YSc4GaN6 (space group P3m1) was studied in PBEsol, where its theoretical band gap Eg equals 0.2 eV. Within HSE06, Ti3TaC3 (space group Cmcm) (under biaxial strain of +1.6% in the (010) plane) is found to have a theoretical band gap Eg of 0.0 eV. Within HSE03, Ca2GeS3 (space group C2/c) is found to have a theoretical band gap Eg of 2.7 eV. BiAt3 (space group R-3) was studied in rev-vdW-DF2, where its theoretical band gap Eg equals 1.7 eV.